Computed values

Task: estimate the r2SCAN+rVV10 result for the reaction C3H7* → H* + C3H6(g) (β-hydride elimination; the group's β H atom goes to the Si atom that bore the alkyl) at the two atoms of one dimer (Si-C3H7 and Si-H) on otherwise clean Si(001)-2×1 (2.36 nm² cell).
Answer: zero-point correction to ΔE$_{rxn}$, to the separated products -0.17 eV